Computed values

crystal & space group & system & functional & remark & result \\
\hline
wurtzite Al$_{0.67}$Sc$_{0.33}$N with Ti on 4.17% of the cation sites and C on 4.17% of the anion sites & - & zero external stress, random alloy modelled by one Al$_{30}$Sc$_{16}$Ti$_{2}$C$_{2}$N$_{46}$ SQS, no domain walls & r2SCAN & not checked against measurements & elastic modulus C11 308 GPa; elastic modulus C12 151 GPa; elastic modulus C13 131 GPa; elastic modulus C33 202 GPa; elastic modulus C44 105 GPa \\
amorphous In-Zn oxide (In:Zn = 5:1) & - & O atom (bonded to 4 In; 2.85 Å from the defect) at interstitial H (charge -1; as a hydroxyl; nearest metals In at 2.4 Å, In at 2.6 Å, In at 2.6 Å, In at 2.9 Å and In at 3.0 Å) & LAK on r2SCAN geometries & such values missed their lab check; a learned potential made the glass; it may ionize in a larger cell; metals trap two of the electrons, and in HSE06 such forms are almost never as stable as charge +1; includes a lasting rearrangement of the glass & ¹⁷O quadrupolar coupling constant C_Q -2.41 MHz \\
CH$_{3}$C(O)$_{2}$CHC(CH$_{3}$)O* → acac* + O* on the Mo(110) surface & - & acac: acetylacetonate & rev-vdW-DF2 & not checked against measurements & surface reaction energy ΔE, each adsorbate in its own cell -1.33 eV \\
dissociative attachment of a free electron to MoF$_{4}$Cl$_{2}$ (gas phase, products MoF$_{4}$Cl⁻ and Cl) & - & - & r2SCAN-D4//ωB97X-D3(BJ) & not checked against measurements & E$_{th}$ (thermochemical, 0 K) -0.94 eV \\
missing oxygen atom in amorphous Ga-Zn oxide with an Ga-to-Zn atomic ratio of 2:1 & - & structure 4, 168 atoms per cell & HISS & a learned potential made the glass; not checked against measurements & long-range diffusion barrier relative to the most stable site, q = +2 1.52 eV \\
H atom loss from gaseous GeH$_{2}$(OH$_{2}$) to form GeH(OH$_{2}$) & - & - & B2GP-PLYP-D3(BJ)//ωB97X-D3(BJ) & not checked against measurements & bond dissociation energy at 0 K 2.91 eV \\
isolated Ge⁰–In⁰ atom pair & - & lowest state found, impact parameter b = 0, vs. E$_{cm}$ & scalar-relativistic r2SCAN & not checked against measurements & classical turning point at 1 eV 1.954 Å; classical turning point at 3 eV 1.833 Å; classical turning point at 10 eV 1.622 Å; classical turning point at 30 eV 1.384 Å; classical turning point at 100 eV 1.118 Å; classical turning point at 300 eV 0.889 Å \\
Hf$_{0.5}$Zr$_{0.5}$O$_{2}$:Mg (Pca2₁, 3.12% cation-site substitution, 1.56% of O sites vacant for charge balance) & - & -3% biaxially strained (001) film, disorder represented by a single Zr$_{16}$Hf$_{15}$MgO$_{63}$ SQS, concerted polarization flip, polar and spacer layers exchanging roles & r2SCAN & the same calculation in r2SCAN+rVV10 missed its lab check; real films switch at far lower fields & intrinsic coercive field from max. dE/dP along the path, forward switching 12.2 MV/cm; E$_{c}$,int from the path's maximum slope, backward direction 10.9 MV/cm \\
Ni2Al3 & P-3m1 & 0.2 at.% excess Al & r2SCAN + transition-state theory with r2SCAN vibrations & this method missed its lab check on diffusion in compounds; leaves out a mechanism that could be faster; a lower path may exist & activation energy for net-transport (non-tracer) diffusion of Ni along the c axis at 300 °C 3.14 eV; log10 D_Ni (cm²/s) at 100 °C, ∥ c, net transport, not tracer -44.5; log10 D_Ni (cm²/s) at 300 °C, ∥ c, net transport, not tracer -29.9; log10 D_Ni (cm²/s) at 400 °C, ∥ c, net transport, not tracer -25.8; c-axis diffusion prefactor D$_{0}$ for net mass transport of Ni (non-tracer) 0.006 cm²/s; activation volume of the non-tracer, net-transport diffusivity of Ni in the [001] direction 0.91 atomic volumes \\
gas-phase addition reaction Ir[MeC(NMe)2](CO)$_{2}$ + SiH$_{4}$ → IrH[MeC(NMe)2](SiH$_{3}$)(CO)$_{2}$ & - & Me-amd: N,N'-dimethylacetamidinate & ωB97X-D3(BJ) & - & Δ‡S at 298 K and 1 bar (singlet PES, referenced to separated reactants) -158.1 J/(mol K); zero-point energy of the singlet transition state relative to the separated reactants 4.7 kJ mol⁻¹ \\
OH⁻ attack on a SiH$_{2}$(GeH$_{3}$)-GeH$_{3}$ cluster representing SiGe with Si–Ge bond rupture in aqueous medium & - & 3 additional explicit H₂O, etchant at 1 mol L⁻¹, associative reaction path & PBE0-D3(BJ)/SMD//B3LYP-D4 & this method missed its lab check; the change with temperature is unreliable; ωB97M-V's barriers for Ge and SiGe are far above those from measured etch rates & log10 of the Eyring rate constant per bond (s⁻¹) at 80 °C and 1 M etchant 3.0 \\
bixbyite In$_{2}$O$_{3}$ & Ia$\bar{3}$ & point defect Li$_{\mathrm{In}}$, at the In site with 6 O neighbors (average distance 2.19 Å), spin moment 1 μB in the +1 charge state and 0 μB in the 0 charge state & HSE06 & the same atoms are lower as another defect & mass-weighted lattice relaxation ΔQ between the +1 and 0 charge states 3.09 amu^½ Å; max. atomic displacement, +1/0 0.35 Å \\